Calculated properties

InGaZnO₄ (amorphous, low density, 4.75 g/cm³), O atom (bonded to 2 In and 1 Ga at 1.84 to 2.21 Å), defect-free, quenched sample 6 by HSE06 on r²SCAN geometries (remark: such values missed their lab check; a learned potential made the glass) -> quadrupole coupling C_Q of ¹⁷O 6.49 MHz
amorphous InGaO_x (In/Ga = 3/1), O atom (bonded to 3 In and 1 Ga at 2.00 to 2.22 Å), defect-free, quenched sample 4 by r²SCAN with semicore states (remark: such values missed their lab check; a learned potential made the glass) -> quadrupole coupling C_Q of ¹⁷O 2.95 MHz
amorphous In-Ga-Zn oxide (In:Ga:Zn = 4:2:3), O atom (bonded to 2 Ga and 1 Zn; 3.86 Å from the defect) at interstitial H (charge -1; as a hydroxyl; nearest metals Zn at 2.4 Å, Ga at 2.5 Å, Zn at 3.0 Å, In at 3.2 Å and Ga at 3.3 Å) by HSE06 on r²SCAN geometries (remark: such values missed their lab check; a learned potential made the glass; it may ionize in a larger cell; metals trap two of the electrons, and in HSE06 such forms are almost never as stable as charge +1; includes a lasting rearrangement of the glass) -> quadrupole coupling C_Q of ¹⁷O 6.00 MHz
In-Ga-Zn oxide (amorphous, 10:1:1 metal atomic ratio), O atom (bonded to 2 In and 2 Zn; 3.27 Å from the defect) at interstitial H (charge -1; as H on metal; nearest metals In at 1.7 Å, In at 2.2 Å, Zn at 2.3 Å, Zn at 3.4 Å and In at 3.5 Å) by LAK on r²SCAN geometries (remark: such values missed their lab check; a learned potential made the glass; usually not the lowest form at this charge; includes a lasting rearrangement of the glass) -> quadrupole coupling C_Q of ¹⁷O -1.50 MHz
In-Ga-Zn oxide (amorphous, 2:1:1 metal atomic ratio), O atom (bonded to 1 In, 1 Ga and 1 Zn at 1.85 to 2.19 Å), defect-free, quenched sample 3 by r²SCAN with semicore states (remark: such values missed their lab check; a learned potential made the glass) -> quadrupole coupling C_Q of ¹⁷O 3.47 MHz
In-Ga-Zn oxide (amorphous, 2:3:1 metal atomic ratio), O atom (bonded to 1 In and 2 Ga; to 1 In, 2 Ga and 1 Zn without the defect; 3.82 Å from the defect) at an O vacancy (charge +2; the missing O was bonded to 1 In and 2 Ga; nearest metals In at 2.2 Å, Ga at 2.2 Å, Ga at 2.3 Å, In at 3.4 Å and Zn at 3.4 Å) by LAK on r²SCAN geometries (remark: such values missed their lab check; a learned potential made the glass) -> quadrupole coupling C_Q of ¹⁷O 2.93 MHz
In-Ga-Zn oxide (amorphous, 1:2:1 metal atomic ratio), O atom (bonded to 1 In and 2 Ga; 2.96 Å from the defect) at an O vacancy (charge +2; the missing O was bonded to 1 In and 2 Ga; nearest metals In at 1.8 Å, Ga at 2.1 Å, Ga at 2.9 Å, Zn at 3.2 Å and Ga at 3.3 Å) by r²SCAN (remark: such values missed their lab check; a learned potential made the glass) -> quadrupole coupling C_Q of ¹⁷O 5.10 MHz, field-gradient asymmetry η 0.69
amorphous In-Ga-Zn oxide (In:Ga:Zn = 1:1:2), O atom (bonded to 2 In, 1 Ga and 1 Zn; to 2 In and 1 Ga without the defect; 3.34 Å from the defect) at an O vacancy (charge 0; the missing O was bonded to 3 In and 1 Zn; nearest metals In at 1.8 Å, Zn at 1.8 Å, In at 2.2 Å, In at 2.9 Å and Zn at 3.7 Å) by HSE06 on r²SCAN geometries (remark: such values missed their lab check; a learned potential made the glass) -> quadrupole coupling C_Q of ¹⁷O 4.27 MHz
amorphous In-Ga-Zn oxide (In:Ga:Zn = 2:1:3), O atom (bonded to 2 In, 1 Ga and 1 Zn; 3.67 Å from the defect) at interstitial H (charge -1; as H on metal; nearest metals Ga at 1.7 Å, Zn at 2.0 Å, Zn at 2.4 Å, Zn at 2.8 Å and Zn at 3.2 Å) by LAK on r²SCAN geometries (remark: such values missed their lab check; a learned potential made the glass; usually not the lowest form at this charge) -> quadrupole coupling C_Q of ¹⁷O 2.31 MHz
amorphous form of In₂O₃, O atom (bonded to 3 In at 2.04 to 2.10 Å) (the 3rd highest in coupling of 3 such), defect-free, quenched sample 1 by r²SCAN with semicore states (remark: such values missed their lab check; a learned potential made the glass) -> quadrupole coupling C_Q of ¹⁷O 3.55 MHz
amorphous InGaO_x (In/Ga = 1/2), O atom (bonded to 2 In and 1 Ga; to 3 In and 1 Ga without the defect; 3.11 Å from the defect) at interstitial H (charge -1; as a hydroxyl; nearest metals In at 2.6 Å, In at 2.8 Å, Ga at 2.9 Å, Ga at 3.0 Å and Ga at 3.4 Å) by r²SCAN (remark: such values missed their lab check; a learned potential made the glass; metals trap two of the electrons, and in HSE06 such forms are almost never as stable as charge +1; the sign means little, as η is near 1) -> quadrupole coupling C_Q of ¹⁷O -3.61 MHz, field-gradient asymmetry η 0.91
In-Ga-Zn oxide (amorphous, 1:4:1 metal atomic ratio), O atom (neighbours Ga at 1.82 Å (which has 4 O), Zn at 1.90 Å (4 O), Ga at 1.92 Å (3 O); 3.29 Å from the defect) at an O vacancy holding one H (charge -1; as H on metal; the missing O was bonded to 1 In and 2 Ga; nearest metals Ga at 1.7 Å, In at 1.8 Å, Ga at 2.3 Å, Ga at 3.2 Å and Ga at 3.3 Å) by r²SCAN (remark: such values missed their lab check; a learned potential made the glass; metals trap two of the electrons, and in HSE06 such forms are almost never as stable as charge +1) -> quadrupole coupling C_Q of ¹⁷O 4.58 MHz, field-gradient asymmetry η 0.16
In-Ga-Zn oxide (amorphous, 5:1:3 metal atomic ratio), O atom (bonded to 2 In, 1 Ga and 1 Zn; 3.61 Å from the defect) at interstitial H (charge -1; as a hydroxyl; nearest metals Zn at 2.3 Å, Zn at 2.6 Å, Zn at 2.6 Å, In at 2.7 Å and Ga at 3.0 Å) by HSE06 on r²SCAN geometries (remark: such values missed their lab check; a learned potential made the glass; it may ionize in a larger cell; metals trap two of the electrons, and in HSE06 such forms are almost never as stable as charge +1) -> quadrupole coupling C_Q of ¹⁷O 2.38 MHz
amorphous In-Ga-Zn oxide (In:Ga:Zn = 1:3:6), O atom (bonded to 1 Ga and 3 Zn at 1.88 to 2.05 Å), defect-free, quenched sample 2 by HSE06 on r²SCAN geometries (remark: such values missed their lab check; a learned potential made the glass) -> quadrupole coupling C_Q of ¹⁷O 3.14 MHz
amorphous In-Ga-Zn oxide (In:Ga:Zn = 1:1:4), O atom (bonded to 1 Ga and 2 Zn; 3.49 Å from the defect) at interstitial H (charge +1; as a hydroxyl; nearest metals Zn at 2.3 Å, Zn at 2.4 Å, Zn at 2.5 Å, Zn at 2.6 Å and In at 2.7 Å) by LAK on r²SCAN geometries (remark: such values missed their lab check; a learned potential made the glass) -> quadrupole coupling C_Q of ¹⁷O 4.78 MHz
In-Ga-Zn oxide (amorphous, 1:3:2 metal atomic ratio), O atom (bonded to 2 Ga; to 2 Ga and 1 Zn without the defect; 1.47 Å from the defect) at interstitial H (charge -1; as a hydroxyl; nearest metals Zn at 2.2 Å, Ga at 2.5 Å, Ga at 2.7 Å, In at 2.8 Å and Ga at 3.0 Å) by r²SCAN (remark: such values missed their lab check; a learned potential made the glass; it may ionize in a larger cell; metals trap two of the electrons, and in HSE06 such forms are almost never as stable as charge +1; includes a lasting rearrangement of the glass; the sign means little, as η is near 1) -> quadrupole coupling C_Q of ¹⁷O -4.77 MHz, field-gradient asymmetry η 0.97
amorphous InZnO_x (In/Zn = 2/1), O atom (bonded to 2 In and 2 Zn; 2.71 Å from the defect) at interstitial H (charge -1; as H on metal; nearest metals Zn at 1.6 Å, Zn at 1.7 Å, In at 3.0 Å, Zn at 3.3 Å and In at 3.4 Å) by HSE06 on r²SCAN geometries (remark: such values missed their lab check; a learned potential made the glass; usually not the lowest form at this charge) -> quadrupole coupling C_Q of ¹⁷O 1.20 MHz
In-Ga-Zn oxide (amorphous, 4:1:1 metal atomic ratio), O atom (bonded to 2 In and 1 Ga; to 2 In, 1 Ga and 1 Zn without the defect; 2.84 Å from the defect) at an O vacancy holding one H (charge +1; as H on metal; the missing O was bonded to 1 In and 2 Ga; nearest metals Ga at 1.8 Å, In at 2.3 Å, Ga at 2.7 Å, In at 3.6 Å and In at 3.6 Å) by r²SCAN (remark: such values missed their lab check; a learned potential made the glass) -> quadrupole coupling C_Q of ¹⁷O 4.31 MHz, field-gradient asymmetry η 0.87
amorphous In-Ga-Zn oxide (In:Ga:Zn = 3:1:2), O atom (bonded to 2 In, 1 Ga and 1 Zn; to 1 In, 1 Ga and 1 Zn without the defect; 3.99 Å from the defect) at an O vacancy holding two H (charge +2; as one H on metal and a hydroxyl; the missing O was bonded to 1 In, 1 Ga and 2 Zn; nearest metals Zn at 1.7 Å, Ga at 2.0 Å, Zn at 2.1 Å, In at 3.0 Å and Ga at 3.4 Å) by r²SCAN (remark: such values missed their lab check; a learned potential made the glass; includes a lasting rearrangement of the glass) -> quadrupole coupling C_Q of ¹⁷O 4.28 MHz, field-gradient asymmetry η 0.37
amorphous InZnO_x (In/Zn = 1/1), O atom (bonded to 3 In; 3.79 Å from the defect) at an O vacancy holding two H (charge +2; as one H on metal and a hydroxyl; the missing O was bonded to 2 In and 1 Zn; nearest metals Zn at 1.9 Å, In at 2.0 Å, In at 2.3 Å, In at 3.2 Å and In at 3.4 Å) by r²SCAN (remark: such values missed their lab check; a learned potential made the glass) -> quadrupole coupling C_Q of ¹⁷O 5.38 MHz, field-gradient asymmetry η 0.41
amorphous GaZnO_x (Ga/Zn = 1/5), O atom (bonded to 4 Zn; 3.91 Å from the defect) at interstitial H (charge +1; as a hydroxyl; nearest metals Zn at 2.4 Å, Zn at 2.5 Å, Zn at 2.5 Å, Zn at 2.6 Å and Zn at 2.6 Å) by LAK on r²SCAN geometries (remark: such values missed their lab check; a learned potential made the glass) -> quadrupole coupling C_Q of ¹⁷O -2.43 MHz